Simulation summary

When Ba3 O6 Os1 [#2] is calculated with r²SCAN, the Drude plasma energy ħΩ_p is 0.63 eV, the v_F,rms is 0.99 ×10⁵ m/s, the ρ_0λ product is 154 ×10⁻¹⁶ Ω m², the minimum plasma frequency is 0.32 eV, the maximum plasma frequency is 0.75 eV and the resistivity scaling figure of merit ρλ for the best axis is 110 ×10⁻¹⁶ Ω m².

We ran r2SCAN+rVV10 on Ag2Pt(NH3)4(C2O4)2 [#14] and found that its computed E_g^dir is 1.62 eV and its computed band-gap energy (incl. SOC) is 1.46 eV.

When La1 Ru1 Sc1 [#129] is calculated with r²SCAN, the n(La 5d) per atom summed over filled states is 2.3, the E_F-referenced center of mass of the occupied La 5d partial DOS is -1.97 eV, the n(La 4f) per atom summed over filled states is 0.2, the E_F-referenced center of mass of the occupied La 4f partial DOS is -1.95 eV, the n(Sc 3d) per atom summed over filled states is 1.7 and the E_F-referenced center of mass of the occupied Sc 3d partial DOS is -1.61 eV.

When Ir1 Zn4 [#15] is calculated with r²SCAN, the imaginary part of the interband dielectric function at 3 eV is 14 and the imaginary part of the interband dielectric function at 5 eV is 9.3.

When Ba3 Sc1 Se8 Y3 [#166] is calculated with r2SCAN+rVV10, the free-carrier plasma energy without interband screening is 2.93 eV, the minimum principal-axis bare plasma energy ħω_p,min is 2.83 eV, the ħω of the lowest plasmon is 1.32 eV, the photon-energy span of the clear window above the plasmon is 1.72 eV, the solar absorptance of an opaque sample is 71 % and the luminous transmittance T_lum for a 10 nm thin film is 90 %.

We ran r²SCAN on In2 Nb13 [#2] and found that its ρλ product along the least favorable axis is 20.9 ×10⁻¹⁶ Ω m².

When YSbTe [Pnma] is calculated with HSE06, the computed band gap is 0.47 eV.

We ran r2SCAN+rVV10 shifted to the HSE06 gap on Cl6 K1 Np1 Tl1 [#163] and found that its direct absorption onset at α = 1 μm⁻¹ is 3.24 eV, its computed E_onset − E_g is 0.11 eV, its direct absorption onset at α = 10 μm⁻¹ is 4.14 eV, its direct absorption coefficient at 589 nm is 0.00 per μm and its ideal solar conversion efficiency of a 0.5 micron thick PV cell without phonon-assisted absorption is 1.4 %.